DFT results

## solid Ga2(NEt2)2(tBu)2H2, molecular crystal, space group P21/c, 2 formula units per primitive cell
rev-vdW-DF2 results
D_calc: 1.301 g cm⁻³
lattice constant along the unique axis: 11.393 Å

## the gas-phase reaction Cr(mmp)3 → Cr(mmp)2 + mmp, mmp: 1-methoxy-2-methyl-2-propoxo
a collision-limit estimate on ωB97M(2)//PBE0-D3(BJ) results
remark: not checked against measurements
log10 k_∞ (s⁻¹), upper bound, 200 °C: -15.1
log10 k_∞ (s⁻¹), upper bound, 300 °C: -8.6
log10 k_∞ (s⁻¹), upper bound, 400 °C: -4.0

## I atom elimination from SiHFI₂ upon gas-phase electron capture to leave the SiHFI⁻ anion
B2GP-PLYP-D3(BJ)//ωB97X-D3(BJ) results
remark: not checked against measurements
minimum energy thermochemically required for the reaction at 0 K: 0.86 eV

## H/Si(111) at a coverage of one H on every top-layer Si atom, etch step (*Si)SiHF2 + HCl(g) → *SiH + SiHClF2(g) (HCl breaking the last Si-Si back bond), 1.15 nm² cell
r²SCAN+rVV10 results
remark: this method missed its lab check on barriers
activation energy E_a with respect to the adsorbed reactant state: 1.33 eV
energy of the transition state with respect to the infinitely separated reactants: 1.13 eV
E(TS) − E(adsorbed products): 2.17 eV

## an isolated pair of neutral S and Nb atoms, lowest electronic state found
scalar-relativistic r²SCAN results
ΔE from the lowest to the next-lowest electronic configuration found at R = 1.4 Å: 0.22 eV
ΔE from the lowest to the next-lowest electronic configuration found at R = 1.5 Å: 0.18 eV
ΔE from the lowest to the next-lowest electronic configuration found at R = 1.6 Å: 0.19 eV
ΔE from the lowest to the next-lowest electronic configuration found at R = 1.8 Å: 0.28 eV
ΔE from the lowest to the next-lowest electronic configuration found at R = 2 Å: 0.38 eV

## chd adsorbed on Mo(321), chd: 1,3-cyclohexadiene
rev-vdW-DF2 results
change in zero-point energy upon adsorption: -0.02 eV
Bader charge on the adsorbate (net): -0.76 e
ΔΦ (after minus before adsorption) at one adsorbate per 1.11 nm²: -0.50 eV
upper end of the adsorbate's harmonic vibrational spectrum: 3069 cm⁻¹

## interstitially incorporated Ge in amorphous InGaZnO₄, charge +4, Fermi level at mid-gap, mean over cells' lowest sites
DFT-r2SCAN results
remark: not checked against measurements; a learned potential made the glass
E_sol vs. bulk Ge: -3.68 eV
dissolution energy with respect to a free Ge atom: -7.56 eV

## amorphous In-Ga-Zn oxide (In:Ga:Zn = 1:3:2), O atom (neighbours Ga at 1.89 Å (which has 3 O), Ga at 1.91 Å (4 O), Zn at 2.07 Å (4 O), In at 2.48 Å (6 O); 3.22 Å from the defect) at an O vacancy (charge +1; the missing O was bonded to 2 Ga and 1 Zn; nearest metals Ga at 1.7 Å, Zn at 2.9 Å, Ga at 3.0 Å, Ga at 3.1 Å and Ga at 3.3 Å)
LAK on r²SCAN geometries results
remark: not checked against measurements; a learned potential made the glass; this form is never the stable one in HSE06
isotropic component of the ¹⁷O hyperfine tensor: -53.0 MHz
smallest-magnitude principal value of the ¹⁷O hyperfine tensor: -43.4 MHz
principal value of A(¹⁷O) with the second-largest magnitude: -43.8 MHz
principal ¹⁷O hyperfine coupling constant of largest magnitude: -71.9 MHz

## gaseous NbO(OMe)2, name: dimethoxooxoniobium
ωB97M-V//ωB97X-D3(BJ) results
remark: not checked against measurements
ionisation energy (vertical): 7.47 eV
adiabatic ionisation energy: 7.16 eV
electron affinity (vertical): 0.70 eV
adiabatic electron affinity (EA_a): 0.88 eV
anion VDE: 0.95 eV

## low-density a-InGaZnO₄ (ρ = 5.53 g/cm³), Zn atom (bonded to 4 O; 3.58 Å from the defect) at an O vacancy holding one H (charge +1; as H on metal; the missing O was bonded to 2 In and 1 Ga; nearest metals Ga at 2.0 Å, In at 2.1 Å, In at 2.7 Å, Ga at 3.0 Å and Zn at 3.3 Å)
DFT-r2SCAN results
remark: not checked against measurements; a learned potential made the glass; without the cell's charged background, about 0.2 eV higher per unit of positive charge; with the core hole its sign may differ
Zn 1s binding energy shift in the initial-state approximation, relative to the Zn mean in the pristine film: 0.11 eV
ΔE_B(Zn 1s, initial state) with respect to the same site in the defect-free cell: -0.01 eV

## displacement of 3 H₂O from [Ni(H₂O)₆]²⁺(aq) by C₄H₅NO₄²⁻(aq) to form [Ni(C₄H₅NO₄)(H₂O)₃](aq), ligand, in any protonation state: L-aspartate
r²SCAN-D4/SMD//B3LYP-D4 with 12 explicit outer waters results
remark: the same calculation in ωB97M-V/SMD missed its lab check; the method's mean absolute error on like measurements is 1.9 log units
log10 K_assoc at T = 25 °C: 15.4

## dissociation of adsorbed W(CH) into W* and CH* on W(110)
harmonic transition-state theory on optB88-vdW//rev-vdW-DF2 results
remark: the same calculation in rev-vdW-DF2 missed its lab check on barriers
log₁₀ of the forward rate constant k_f (s⁻¹) at 200 °C: 11.4
log₁₀ of the forward rate constant k_f (s⁻¹) at 300 °C: 11.6
log₁₀ of the forward rate constant k_f (s⁻¹) at 400 °C: 11.7
log10 of the backward rate constant in site⁻¹ s⁻¹ at 300 °C and unit coverages: 8.3